Calculated properties

At the HSE06 level, the hydrogen–vacancy complex (H_i–V_Si) in zinc-blende Si0.5Ge0.5 (F-43m) (an ordered alloy, charge -1, spin 1, about C3v symmetry, nucleus: H with 1 Ge at 1.53 Å, part of the defect, 2.71 Å from the atom with the most spin) shows a smallest-magnitude principal value of the ¹H hyperfine tensor of -0.15 MHz, an intermediate-magnitude principal value of the ¹H hyperfine tensor of -1.27 MHz and a strongest principal component of the ¹H hyperfine interaction of -1.27 MHz.
According to r²SCAN on HSE06 geometries, the vacancy–magnesium complex (V_Zn–Mg_Zn) in IGZO (InGaZnO4) (P2/m) (Ga and Zn ordered in rows, charge -1, spin 1/2, about C1 symmetry, nucleus: O with 1 Ga at 1.89 Å and 1 Zn at 1.99 Å, with the most spin) (remark: this charge is never the stable one) has a CQ(¹⁷O) of -11.6 MHz and a N↑ − N↓ in the atom's Voronoi cell of 0.746 electrons.
According to PBEsol (partly with r²SCAN force constants) + T-matrix and Boltzmann transport, Ta on In's site in bixbyite In2O3 (Ia-3) (C2-symmetric In site, charge +2, no free-carrier scattering, 1e20 defects/cm³) (remark: the same calculation in r2SCAN missed its lab check on dopants that give free carriers; the defect's scattering is probably a little low) has an average phonon-defect scattering rate at 0.5 THz of 0.027 ns⁻¹, an average phonon-defect scattering rate at 1 THz of 0.45 ns⁻¹, an average phonon-defect scattering rate at 1.5 THz of 2.5 ns⁻¹, an average phonon-defect scattering rate at 2 THz of 11 ns⁻¹, an average phonon-defect scattering rate at 3 THz of 60 ns⁻¹ and an average phonon-defect scattering rate at 4 THz of 62 ns⁻¹.
At the r²SCAN+rVV10 level, the tetragonal P42/nmc phase of ZrO2 with La (12.5% of cation sites) and Si (6.25% of cation sites), charge-balanced by vacancies on 3.12% of the O sublattice (stress-free, one quasi-random Zr26La4Si2O62 cell) (remark: the tetragonal cell is distorted, and is tetragonal only on average) shows a crystal density of 5.917 g/cm3 and an effective polar phonon frequency of 273 cm⁻¹.
At the rev-vdW-DF2//r²SCAN+rVV10 level, the reaction MoO2Cl2 → MoO2Cl* + Cl* at a full inhibitor layer of 1-hexyne (bound by BuCCH → C6H9* + ½ H2; 5.9 per nm²) on bare Mo(110) (1.54 nm² cell) (remark: not checked against measurements; the inhibitors move aside, over an unknown barrier) shows a final-state energy with products adsorbed, relative to reactants at infinite separation of 0.10 eV.
At the r²SCAN level, hcp Ru(0001) roughened by 0.25 monolayer of its own atoms on random lattice sites (mean of 2 samples, 101 Å² surface cell) (remark: not checked against measurements) shows a k∥-conserving fraction of electron reflection of 0.34 and an interband share of electron reflection of 0.51.
According to transition-state theory on r²SCAN+rVV10, the reaction OH* + Si(nBu)(OH)3 → C4H11O3Si* + H2O (Si(nBu)(OH)3 = butyltrihydroxysilane) on methylated a-SiO2 (SiOCH model) with 2.8 Si-CH3 and 1.4 OH per nm² (1.45 nm² cell, gas at 10 Pa) (remark: this method missed its lab check on sticking probabilities; one patch of a glass that a learned potential made; the slab may have a lower form; with estimated vibrations) has a log10 of the first-order pre-exponential factor for reaction of the adsorbed species in s⁻¹ at 250 °C of 12.5 and a log10[k(250 °C)/s⁻¹] for the adsorbed precursor state reacting of -0.5.
At the r²SCAN+rVV10 level, the reaction ethanedithiol → HS* + C2H4* + HS* (in which further bonds part too; ethanedithiol = 1,2-ethanedithiol) on bare Cu(111) surface (0.88 nm² cell) shows a dTS(C–S) of the bond cleaved in the reaction of 2.16 Å and a lower bound on the imaginary frequency along the reaction coordinate at the transition state of 423 cm⁻¹.
According to TASK on r²SCAN geometries, crystalline silicon (Fd-3m) with 9.2×10²⁰ cm⁻³ of aluminum impurities occupying 1.85% of the lattice sites (periodic array of neutral dopants, at the undoped r2SCAN lattice, no spin-orbit coupling) (remark: the same calculation in HSE06 missed its lab check) has a calculated change in Eg on adding as many holes to the undoped host in jellium of 0.020 eV, a hole optical effective mass (undoped host, same hole concentration, jellium background) of 0.339 m0 and a bare plasma frequency ωp of the pristine host at equal hole density in a uniform neutralising background of 1.93 eV.
According to rev-vdW-DF2//r²SCAN+rVV10, the reaction HCl(g) → HCl(surface, split or whole) on La2O3 (0001) facet (hexagonal phase, hydroxylated with OH, rearranged) after an areal HCl uptake of 6.7 nm⁻² (1.20 nm² cell) (remark: not checked against measurements; a rebuilt layer, which a real surface needn't reach) has a mean ΔE_rxn from zero up to this coverage of -1.80 eV and a ΔEr averaged over the coverage interval starting at 5.0 nm⁻² and ending at this coverage of -1.94 eV.
According to r²SCAN + harmonic transition-state theory, interstitial bromine (Br_i) diffusion in copper dialuminide (CuAl2) (I4/mcm) (in the fastest direction, along [001], under 1 bar of Br2, as if the solution stayed dilute and no compound formed) (remark: not checked against measurements; the small cell strains the interstitial, raising its energy; the small cell strains the saddle, raising its energy; the whole cell distorts at a saddle, so it may depend much on the cell's size; one saddle of the network is mostly a move of host atoms, with an assumed prefactor; one hop wasn't confirmed by a DFT saddle, so a barrier may be higher) has a log₁₀[Φ/(atoms m⁻¹ s⁻¹)] at 100 °C of -34.7, a log₁₀[Φ/(atoms m⁻¹ s⁻¹)] at 400 °C of -11.3 and a log₁₀[Φ/(atoms m⁻¹ s⁻¹)] at 800 °C of -0.4.
At the ωB97M-V/C-PCM//B3LYP-D4 level, the aqueous cleavage of the Si-H bond of Si(SiH3)3-H (a cluster model of silicon) by water (helped by F⁻) (3 further explicit waters, etchant at 1 mol/L, associative path) (remark: this method missed its lab check) shows a Gibbs energy of activation at 25 °C taken as the largest increase from the reactants or any preceding minimum of 126.3 kJ/mol and a common logarithm of the transition-state theory (TST) rate per bond per second in 1 molar etchant at 25 °C of -9.3.
According to r²SCAN+rVV10, the reaction 2 Sb (top layer) → Sb2(g) + a dimer vacancy (desorption of a group V dimer) at the two atoms of one dimer (bare Sb and bare Sb) on clean Si(001)-2×1, strained by −3.0% in its plane, with its top layer of Sb (2.22 nm² cell) (remark: for the first to leave a perfect terrace) has a zero-point energy correction to the reaction energy to the separated products of -0.07 eV.
According to GGA-PBEsol, Zr2Si (I4/mcm) (r2SCAN structure) has a resistivity–mean free path product for transport along a, constant-λ approximation of 26.7 ×10⁻¹⁶ Ω m², a product of bulk resistivity and electron mean free path for current along c, with constant mean free path of 11.4 ×10⁻¹⁶ Ω m² and a ρ0λ from the directionally averaged conductivity in the constant-mean-free-path approximation of 18.5 ×10⁻¹⁶ Ω m².
At the r²SCAN-D4/SMD//B3LYP-D4 with no outer waters level, the equilibrium [SnCl4(H2O)2](aq) + Cl⁻(aq) ⇌ [SnCl5(H2O)]⁻(aq) + H2O (remark: the same calculation in ωB97M-V/SMD missed its lab check; the method's mean absolute error on like measurements is 8.8 log units) shows a log₁₀ K_bind (25 °C) of 10.8.
According to B2GP-PLYP-D3(BJ)//ωB97X-D3(BJ), gaseous Zr(OMe)4(NH3) (name: amminetetramethoxozirconium) (remark: not checked against measurements) has an IP_vert of 9.11 eV and an IE_ad of 8.13 eV.
According to HSE06 on r²SCAN geometries, an O atom (bonded to 3 Ga; 2.69 Å from the defect) at an O vacancy holding one H (charge +1; as H on metal; the missing O was bonded to 2 In and 1 Ga; nearest metals Ga at 1.9 Å, In at 2.2 Å, In at 2.4 Å, Ga at 3.0 Å and Ga at 3.4 Å) in amorphous In-Ga-O with In:Ga = 1:2 (remark: such values missed their lab check; a learned potential made the glass) has a nuclear quadrupole coupling constant C_Q of ¹⁷O of 6.51 MHz.
According to r²SCAN, a free-standing 1.16 nm thick (100) film of Ir (Fm-3m) (6 atomic layers, with 6.7 Cl atoms/nm² adsorbed in an ordered layer on the top face) (remark: not checked against measurements) has a surface binding energy per adsorbed Cl atom with respect to ½ Cl2 (negative if favourable, not ZPE-corrected) of -2.09 eV.
At the rev-vdW-DF2 level, CH3CCH3 adspecies on the Si termination of tetragonal WSi2(112) shows a net atoms-in-molecules (AIM) charge of the adsorbate of -1.08 e, a ΔWF on adsorption, 1.24 nm² per adsorbate of -0.33 eV and a wavenumber of the stiffest harmonic adsorbate mode of 3010 cm⁻¹.
At the r²SCAN+rVV10//rev-vdW-DF2 level, N(CH3)3 adsorbed on Al-terminated Al3Ti(110) (remark: the same calculation in rev-vdW-DF2 missed its lab check) shows an adsorption energy E_ads (negative = bound) of -1.13 eV and a formation energy (gas-phase references: CH4, NH3, H2) of 1.83 eV.
At the RPBE//r²SCAN+rVV10 level, the reaction Al* + 3 F* + 2 HI(g) → Al vacancy + AlFI2(g) + 2 HF(g) at a top Al atom (originally bonded to 5 F) on amorphous AlF3 (1.39 nm² cell) (remark: r2SCAN+rVV10 missed its lab check on which materials etch; one site of one small amorphous model) shows an overall reaction energy, normalized per atom removed of 2.98 eV.
According to r²SCAN ΔSCF on r²SCAN+rVV10 geometries, an F atom (in F4HMoO; bonded to Mo) of the adsorbed product of the step O-MoF5* + H2O → O-MoF4(OH)* + HF (earlier: MoF6 binds at O-H and loses F as HF) on hydroxylated α-Al2O3(0001), with 15.3 bridging OH per nm² (coverage 0.73 per nm²) (remark: not checked against measurements; the product may have lower forms) has an initial-state contribution to the F 1s core-level shift relative to F bonded to Mo in gas-phase MoF6 of -3.31 eV.
According to r²SCAN, B3-type GaN:Ge with cation-site occupancies of 6.25% Ge and 2.08% compensating vacancies (stress-free, one quasi-random Ga44Ge3N48 cell) (remark: not checked against measurements) has an energy relative to the wurtzite phase of 18.2 meV per formula unit.
At the r²SCAN level, an O vacancy holding one H (charge 0; as H on metal; the missing O was bonded to 2 In and 2 Zn; nearest metals In at 2.0 Å, Zn at 2.1 Å, In at 2.2 Å, Zn at 2.3 Å and Zn at 3.0 Å) in amorphous In-Zn-O with In:Zn = 1:1 (remark: not checked against measurements; a learned potential made the glass; it may ionize in a larger cell; this form is never the stable one in HSE06) shows an rms width of the whole ESR spectrum from In, Ga and H hyperfine coupling of 197.1 mT, a square root of the second central moment of the full EPR spectrum due to In, Ga and H hyperfine interactions without the nucleus contributing most of 19.0 mT and a PR_spin (fraction of cell, ≈160 atoms) of 0.069.
At the r²SCAN ΔSCF on r²SCAN+rVV10 geometries level, a surface Si atom (bonded to 3 Co and Si, and to Cl and Mo of the adsorbate; 0.1 Å above the adsorbate-free surface's top heavy atom) beside reacted MoCl5 (split into Cl3Mo (on Co and Si), Cl (on Co and Si) and Cl (on Si)) on uncovered (111) face of CoSi2 with a terminal silicon–cobalt–silicon trilayer (coverage 0.91 per nm²) (remark: its lab check passed, but had no case like this; other products may be lower) shows a BE(Si 2p3/2) relative to the Fermi edge with single-line experimental calibration of 99.75 eV, a ΔBE(Si 2p3/2) vs. the substrate peak of 0.36 eV, a Si 2p3/2 initial-state shift vs. the substrate line of 0.33 eV and a final-state contribution to the Si 2p3/2 core-level shift relative to the substrate peak of 0.03 eV.
According to PBEsol ΔSCF on r²SCAN+rVV10 geometries, an N atom (bonded to 2 H and N) of intact adsorbed N2H4 on pristine C54 TiSi2(001) (coverage 0.64 per nm²) (remark: not checked against measurements; the thin slab distorts; the surface is metastable, as it has a lower form) has a N 1s core-level shift relative to N bonded to 2 H and one N in gas-phase N2H4 after adding the work function of the adsorbate-free surface of -2.11 eV.
At the r²SCAN + Boltzmann transport with a constant mean free path level, hafnium lead carbide MAX phase (r2SCAN structure) (remark: this method missed its lab check; so anisotropic that a polycrystal's value can lie far from the mean) shows an ordinary Hall coefficient for B ∥ a and ωcτ ≪ 1 at 295 K (RH < 0 for electrons) of -1.71 ×10⁻¹⁰ m³/C, an ordinary Hall coefficient R0 in the low-field limit (T = 295 K, H ∥ c, negative for electrons) of -1.43 ×10⁻¹⁰ m³/C and a directionally averaged low-field Hall coefficient R0 at T = 295 K of -1.61 ×10⁻¹⁰ m³/C.
According to RPBE, vanadium (V, which isn't a vacancy) on Al's site next to a vacancy of Al in Al (Fm-3m) (in the lowest form on its migration path) (remark: the same calculation in PBEsol missed its lab check) has an algebraically smallest eigenvalue of Pij, the elastic dipole tensor (positive if the crystal expands) of -5.9 eV, an intermediate eigenvalue of the elastic dipole tensor (positive for lattice expansion) of -5.3 eV and an elastic dipole tensor, max. principal value (> 0 for expansion) of -5.3 eV.
According to ωB97M-V/SMD//B3LYP-D4, the wet-etch step in which HF and H3O⁺ in water jointly break the Ge-O bond of the GeO2 cluster model Ge(OH)3-OGe(OH)3 (3 further explicit waters, etchant at 1 mol/L, its parts already together, associative path) (remark: this method missed its lab check) has a Gibbs energy of activation at 25 °C taken as the largest increase from the reactants or any preceding minimum of 32.9 kJ/mol and a lg(k/s⁻¹) per bond from Eyring theory at 25 °C and c(preassociated etchant) = 1 mol/L of 7.0.
At the optB88-vdW//r²SCAN+rVV10 level, the reaction O-H* + Ru(PhEt)(Et-chd) → O-Ru(Et-chd)(PhEt·H)* (Ru(PhEt)(Et-chd) = (1-ethyl-1,4-cyclohexadiene)(ethylbenzene)ruthenium) on OH- and NH-terminated β-Si3N4(0001) (6.0 OH/nm², 6.0 NH/nm²) (1.50 nm² cell) (remark: r2SCAN+rVV10 missed its lab check on barriers; a lower path may exist; the slab has a lower form) shows a ΔE‡ (from the adsorbed state) of 1.26 eV and a ΔE‡ relative to the separated reactants of 0.21 eV.
According to r²SCAN + a Boltzmann size-effect model, Ni3Sn (P63/mmc) ((11-20) top surface, current along [0001], single crystal with fully diffuse surfaces) (remark: not checked against measurements; its bulk resistivity comes from a calculation that missed its lab check) has an electrical resistivity at T = 295 K for a square cross-section interconnect line with 5 nm width of 17.8 μΩ-cm, an electrical resistivity at T = 295 K for a square cross-section interconnect line with 10 nm width of 12.4 μΩ-cm and an electrical resistivity at T = 295 K for a square cross-section interconnect line with 20 nm width of 9.63 μΩ-cm.
According to HSE06 on r²SCAN geometries, an In atom (bonded to 5 O; 3.70 Å from the defect) at interstitial H (charge -1; as a hydroxyl; nearest metals Ga at 2.3 Å, Zn at 2.5 Å, Zn at 2.5 Å, Zn at 2.5 Å and Ga at 2.6 Å) in amorphous In-Ga-Zn oxide (In:Ga:Zn = 4:2:3) (remark: such values missed their lab check, which had only other elements; a learned potential made the glass; it may ionize in a larger cell; metals trap two of the electrons, and in HSE06 such forms are almost never as stable as charge +1) has a ¹¹⁵In nuclear quadrupole coupling constant (C_Q) of -246 MHz.